First-principles data

| Compound | Case | Method | Remark | Result |
|---|---|---|---|---|
| gaseous Nb(SH)2⁻ | quintet, anion of: bis(sulfanyl)niobium | ωB97M-V//ωB97X-D3(BJ) | the singlet is spin-contaminated, so the true gap may differ much; a ground state's spin is unsure | electronic energy of the singlet relative to the quintet 0.37 eV |
| gaseous RuF3(NH2) | name: amidotrifluororuthenium | B2GP-PLYP-D3(BJ)//ωB97X-D3(BJ) | a ground state's spin is unsure | electronic energy of the singlet relative to the quintet 0.04 eV; electronic energy of the triplet relative to the quintet 0.31 eV |
| gaseous MoSCl⁻ | quintet, anion of: chlorosulfidomolybdenum | B2GP-PLYP-D3(BJ)//ωB97X-D3(BJ) | the singlet is spin-contaminated, so the true gap may differ much | electronic energy of the singlet relative to the quintet 0.47 eV |
| gaseous RhCl2⁺ | quintet, cation of: rhodium dichloride | PBE0-D3(BJ)//ωB97X-D3(BJ) | the singlet is spin-contaminated, so the true gap may differ much; a ground state's spin is unsure | electronic energy of the singlet relative to the quintet 0.35 eV |